First-principles data

DFT-PBEsol run on PtPd (P-6m2) finished: D(E) averaged from about 0.4 eV below to about 0.4 eV above EF = 1.725 states/eV per atom
DFT-PBEsol run on MgZnGa4Se6Te2 (C2) finished: hole effective mass mh* harmonically averaged over directions = 0.289 m₀, mixing energy relative to MgGa2Se3Te and ZnGa2Se3Te in the C2 structure = 16.89 meV per atom
BEEF-vdW run on ZrTi4Ir (C2/m), (100) slab, film 12.1 angstroms in thickness (remark: doubtful: it includes the strain energy of another functional's geometry) finished: surface energy γ = 2.37 J/m²
r2SCAN+rVV10 run on CaRu2P2 (I4/mmm) finished: D(E) averaged from about 0.4 eV below to about 0.4 eV above EF = 0.288 states/eV per atom
mBEEF run on ordered ScTe0.5S0.5 (R3m), neutral Te vacancy, 28-site supercell (remark: doubtful: the average over energy may be far from the value at the Fermi level itself, and can even change the other way) finished: D(E) averaged from about 0.4 eV below to about 0.4 eV above EF = 0.469 states/eV per atom
MACE-MPA-0 (machine-learned potential) run on MgPd2Cu (Fm-3m), (110) slab, film 8.6 angstroms in thickness finished: surface energy γ = 1.18 J/m²
hybrid DFT (HSE06) run on KLiMnCl6 (P312), (11-20) slab, film 9.3 angstroms in thickness (remark: doubtful: the cell's symmetry or starting geometry may have kept it from a lower structure) finished: valence band maximum below the vacuum level = 7.65 eV
DFT-PBEsol run on U2N2Te (I4/mmm), (101) slab, film 11.0 angstroms in thickness finished: surface energy γ = 1.35 J/m²
DFT (LDA) run on InGa4P2Sb3 (Cm), Pb-for-Ga substitution (next to 1 P and 3 Sb), 1 in every 12 substituted (remark: doubtful: it includes the strain energy of another functional's geometry) finished: substitution energy = 1.44 eV
SevenNet-0+D3(BJ) (machine-learned potential) run on Zn3STe2 (Imm2) finished: Hill shear modulus = 14.14 GPa, VRH Young's modulus = 39.23 GPa, Voigt-Reuss-Hill Poisson ratio ν_VRH = 0.387, isotropic aggregate VP = 3.794 km s⁻¹, polycrystalline transverse sound velocity = 1.629 km s⁻¹, ΘD (elastic) = 187.2 K
HISS run on Ca2AlSi, thin (010)-oriented layer, approximately 11 Å thick, indexed in the unit cell of the ordered structure finished: electron work function = 3.40 eV
DFT (LDA) run on PdZn3 (I4/mmm), (100) slab, film 5.5 angstroms in thickness finished: electron work function = 4.64 eV
BEEF-vdW run on ScTe2 (Immm) (remark: doubtful: it includes the strain energy of another functional's geometry) finished: formation enthalpy = -0.92 eV atom⁻¹
hybrid DFT (HSE06) run on Mg2Mn2Te3Se (Fmm2) (remark: not the ground state; doubtful: it includes the strain energy of another functional's geometry) finished: mixing energy relative to MgMnTe2 and MgMnSe2 in the P-4m2 structure = 8.164 meV per atom
hybrid DFT (HSE06) run on IrO2 (P42/mnm), (101) surface, 7.7 Å film finished: electron work function = 5.39 eV
hybrid DFT (HSE06) run on MgTl2SiTe3Se (Cm) finished: ΘD (elastic) = 139.7 K
DFT (r2SCAN) run on RuNiCuAl2 (I4mm), (110) surface, 8.4 Å film finished: D(E) averaged from about 0.2 eV below to about 0.2 eV above EF = 0.512 states/eV per atom
hybrid DFT (HSE06) run on Ta2NbCo2Cu (I4/mmm) finished: calculated bandgap energy = 0.00 eV
DFT-PBEsol run on Ti3SiO8 (Cm), neutral O vacancy (site 6 of 8), 36-site supercell finished: calculated max. energy gap near EF = 2.818 eV, calculated occupied-unoccupied gap = 0.000 eV
AM05 run on Mo2CoAl9 (P1), neutral Al vacancy (site 2 of 5), 36-atom cell finished: D(E) averaged from about 0.4 eV below to about 0.4 eV above EF = 0.537 states/eV per atom
DFT (r2SCAN) run on K2HOBr (P2_1/m), (100) slab, film 19.0 angstroms in thickness finished: surface energy γ = 0.22 J/m²
DFT (r2SCAN) run on Fe3Pt4Ni (Pmma), Mn-for-Fe substitution (site 2 of 3), 1 in every 12 substituted finished: spin polarisation near the Fermi level = -46.10 %, net μ_spin per cell = 48.72 Bohr magnetons, largest local spin magnetic moment μ_spin = 4.002 Bohr magnetons
MACE-MPA-0 (machine-learned potential) run on Ti4Nb3 (I4/mmm) (remark: doubtful: it relaxed to a cell whose proportions differ from the given one's by over 8%; without LO-TO splitting) finished: top zone-centre optical mode = 201 cm⁻¹
PET-OMat-S (machine-learned potential) run on K2HgGeI6 (R3), Cl-for-I substitution (next to 1 Ge), 1 in every 24 substituted finished: substitution energy = -0.91 eV
DFT-PBEsol run on Ti2Hf2MoC5 (R-3m), neutral Hf vacancy, 40 atoms per supercell, pure elements as reference finished: E_form = 7.55 eV
DFT-PBEsol run on Zn3Cd3S4Se2 (P1) finished: hole effective mass mh* harmonically averaged over directions = 0.280 m₀
MACE-MPA-0 (machine-learned potential) run on NbCo6Al5 (Cmmm), neutral Co vacancy (next to 7 Al, 6 Co and 1 Nb), 36 atoms per supercell, pure elements as reference finished: E_form = 1.19 eV
DFT (r2SCAN) run on InCr4NiSe8 (F-43m), neutral native In interstitial, 28-site supercell (remark: doubtful) finished: D(E) averaged from about 0.4 eV below to about 0.4 eV above EF = 0.247 states/eV per atom, spin polarisation near the Fermi level = 71.55 %, net μ_spin per cell = 24.92 Bohr magnetons, largest local spin magnetic moment μ_spin = 3.337 Bohr magnetons
hybrid DFT (HSE06) run on Pt3TeS5, neutral S vacancy (site 5 of 5) in a sheet, 27-atom cell finished: calculated max. energy gap near EF = 0.751 eV, calculated occupied-unoccupied gap = 0.751 eV
hybrid DFT (HSE06) run on Ti2NiAl (I4/mmm), (100) slab, film 4.1 angstroms in thickness finished: electron work function = 4.11 eV
DFT (r2SCAN) run on alpha2-Ti3Al, Pb-for-Ti substitution, 1 in every 18 substituted finished: calculated occupied-unoccupied gap = 0.000 eV
DFT-PBEsol run on Mn3SnC (Pm-3m), Cl substituting for C, 1 in 7 finished: a-axis lattice constant = 3.873 Å, ⟨dNN⟩ (dopant site, 6-fold coordination) = 2.058 Å, atomic volume change ΔΩ/Ω0 = 2.568 %